Simulation summary

crystal & symmetry & theory & Si–neighbour distance averaged over the 6 closest atoms [Å] \\
\hline
PtWTa2Si4 & Pm & DFT-PBE & 2.596 \\